Simulation summary

- trigonal BaMg2Bi2(10-11)/tetragonal PtS(110) stack: r²SCAN+rVV10 work of separation W_sep 1.48 J/m2, shortest nearest-neighbor distance across the interface 2.43 angstrom, interface dipole potential step ΔV -1.73 eV